DFT results

formula  space group  case  functional  result
Sm2SnSb(10-17)  R-3m  -  r2SCAN meta-GGA  surface energy σ 0.8 J/m^2
NaLa4Rh6Ga6  Im-3m  -  r2SCAN meta-GGA  ρ 7.72 g/cc; atomization energy per atom 4.67 eV atom⁻¹; N(EF) 0.655 per eV per atom
Al4Sb3As  P-43m  -  DD-RSH-CAM with spin-orbit coupling  calculated bandgap energy 1.3 eV
Sc3O4F  Cc  -  r2SCAN meta-GGA  energy of the self-trapped hole level above the valence band maximum 2.10 eV; hole self-trapping energy 0.72 eV
Ba7CuBi2  Cmc21  -  r2SCAN+rVV10  atomic volume 46 Å³/atom
UB2O6  C2/c  -  r2SCAN+rVV10  bulk modulus 54 GPa
LaAu2Ge2  I4/mmm  neutral lanthanum monovacancy (V_{La}), at the La-rich extreme  r2SCAN meta-GGA  defect formation energy 4.4 eV
Cu3TiO4  C2/m  neutral O vacancy  r2SCAN meta-GGA  change in net magnetic moment per vacancy 2 μB